formula & system & functional & remark & free-surface segregation energy from its most stable form, off the lattice sites beside an empty Si site, in bulk TiSi2 (negative if bound) (solute on the TiSi2 fracture surface) [eV] \\
\hline
C replacing Si at the bcc Ta(110)/C54 TiSi2(001) coincidence interface & solute coverage of one atom per 1.18 nm², 6 surface cells matched to 15, twisted by 10.7°, Ta under 1.6% and 0.2% strain, shortest axis taken as a and longest as c & r2SCAN & not checked against measurements; an idealized interface, with no sites tried inside the Ta; a lower, rearranged form isn't counted; the conductor would break within itself first & -3.15 \\